* PbHg3CdZn4Sn3O16 in P1, triclinic: r²SCAN energy above the convex hull of competing phases 48 meV atom⁻¹, cohesive energy per atom 3.65 eV per atom
* ZrTi2W2AlC4 in P63/mmc, hexagonal: r²SCAN energy above the convex hull of competing phases 67 meV atom⁻¹
* Nb9AuIn in I4mm, tetragonal: r²SCAN energy above the convex hull of competing phases 28 meV atom⁻¹, Fermi-level density of states 0.78 per eV per atom
* MgVO2 in Fd-3m, cubic: r²SCAN energy above the convex hull of competing phases 25 meV atom⁻¹
* Zn8TeSe2S5 in I-4, tetragonal: r²SCAN energy above the convex hull of competing phases 25 meV atom⁻¹
* Pt4InSn in Pmc21, orthorhombic: r²SCAN (remark: with spin-orbit coupling) energy above the convex hull of competing phases 87 meV atom⁻¹
* Hf6NiAlSb in P-6, hexagonal: r²SCAN energy above the convex hull of competing phases 3 meV atom⁻¹, Fermi-level density of states 0.60 per eV per atom
* Hg4InGa7O16 in R-3m, rhombohedral: r2SCAN+rVV10 energy above the convex hull of competing phases 38 meV atom⁻¹